First-principles data

amorphous SiO2 surface at a coverage of 4.1 Si-CH3 groups per nm², surface O atom (bonded to 2 Si, and to Hf of the adsorbate; 1.5 Å below the adsorbate-free surface's top heavy atom; one of 2 alike) beside intact adsorbed HfBr4, adsorbate coverage of 0.69 per nm² by r2SCAN ΔSCF on r2SCAN+rVV10 geometries (remark: its lab check passed, but had no case like this; one small patch, and a learned potential made the glass) → core-level O 1s binding energy (from the vacuum level of the adsorbate-free surface, calibrated to one measured line) 537.81 eV, core-level O 1s binding-energy shift (relative to the substrate's own line) 0.47 eV, initial-state part of the O 1s shift (relative to the substrate's own line) 0.70 eV, final-state (screening) part of the O 1s shift (relative to the substrate's own line) -0.23 eV